First-principles data

crystal; symmetry; case; functional; remark; result; experimental value
Bi2Sb2S3; R-3m; neutral S_Sb, 28-site supercell, all Δμ = 0 relative to the elemental phases; HSE06+D3(BJ); doubtful: it includes the strain energy of another functional's geometry; E_f 0.21 eV; -
Ca2ZnN2; I4/mmm; -; DFT (PBEsol); -; "lattice constant a 3.550 Å; unit-cell edge length c 12.46 Å"; a = 3.583, c = 12.658 Å
Hf5RuRh4; P4/mmm; (110) surface, 7.0 Å film; r2SCAN meta-GGA; -; N(E) within ~0.2 eV of EF 0.516 states/eV per atom; -
NbMo3S3Se5; Cm; -; DFT-LDA; -; N(E) within ~0.4 eV of EF 0.339 states/eV per atom; -
stannite Ag2ZnSnS4; -; Au_Ag, 1 out of 8; PBEsol+D3(BJ); -; "calculated maximum bandgap in the neighbourhood of the Fermi energy 0.443 eV; calculated energy separation between the highest filled and lowest empty states 0.443 eV"; -
TiTaW2Co12; Amm2; neutral V_W (site 1 of 2), 32-site supercell, all Δμ = 0 relative to the elemental phases; r2SCAN meta-GGA; doubtful: the cells may be in different spin or electronic states, so their differences needn't come from the stated change; E_f 1.52 eV; -
SrIrZnGa; R3m; -; GAM; -; N(E) within ~0.4 eV of EF 0.521 states/eV per atom; -
AlBAs2; R3m; (11-20) surface, film thickness 3.7 Å; HSE06 hybrid DFT; -; electron affinity 4.16 eV; -
Y2CoIn2; C2/m; -; PET-OMat-S (machine-learned potential); -; "Hill shear modulus 23.82 GPa; Hill Young's modulus EH 62.94 GPa; largest normal-mode wavenumber at the simulation cell's Brillouin-zone center 180.6 cm-1; Poisson's ratio (Voigt–Reuss–Hill average) 0.321; speed of sound (longitudinal, polycrystalline) 3.726 km s⁻¹; polycrystalline transverse sound velocity 1.912 km s⁻¹"; -
Cs2TlTiBr6; I4/mmm; Cl_Br, 1 out of 18; HSE06 hybrid DFT; doubtful; calculated maximum bandgap in the neighbourhood of the Fermi energy 2.670 eV; -
Al6C3N2; R-3m; Br_C (4-fold site), 1 out of 9; PET-MAD-S 1.6+D3(BJ) (machine-learned potential); -; energy of substitution 2.46 eV; -
Au2Sn; I4/mmm; (101) surface, film thickness 10.2 Å; r2SCAN meta-GGA; -; N(E) within ~0.2 eV of EF 0.343 states/eV per atom; -